C12H9GdN2O8 in Cc by r²SCAN+rVV10 -> elastic constant C44 15.9 GPa, elastic constant C55 9.3 GPa, elastic constant C66 19.3 GPa, elastic constant C15 -5.4 GPa, elastic constant C25 -1.8 GPa, elastic constant C35 1.0 GPa
MgMn2S4 in I4_1/amd by DFT (r2SCAN) -> formation energy per atom -1.1 eV atom⁻¹
MgAuGa3 in P2_1/m by DFT (r2SCAN) -> Re(ε) at 633 nm -23, optical dielectric constant (imaginary part, 633 nm) 41
Pd7AlP2Te2 in I4/mmm by DFT (r2SCAN) -> avg. Bader vol. (Pd) 17.5 Å³, avg. Bader vol. (Al) 7.8 Å³, avg. Bader vol. (P) 16.6 Å³, avg. Bader vol. (Te) 25.9 Å³